DFT results

Task: estimate the optB86b-vdW result for a bilayer of GaSe-type GaInS2 (S-In-Ga-S from the bottom) on ZrS2 in AbC BccB stacking (site order bottom to top, uppercase = anion, coherently strained layers) (remark: not checked against measurements).
Answer: energy relative to AbC AbbA stacking 13.48 meV per unit cell, interlayer spacing between the facing atomic planes 3.047 Å, electrostatic potential step (vacuum above minus below) 379.0 mV, interlayer shear mode of rigid layers 13.6 cm-1 and interlayer breathing mode of rigid layers 33.6 cm-1

Task: estimate the HSE06-D3(BJ) on r2SCAN+rVV10 geometries result for a bilayer of GaSe-type GaInSe2 (Se-Ga-In-Se from the bottom) on SnSe2 in AbC BccB stacking (site order bottom to top, uppercase = anion, coherently strained layers) (remark: not checked against measurements; sensitive to the layer spacing, which this method didn't relax).
Answer: energy relative to AbC AbbA stacking 8.79 meV per unit cell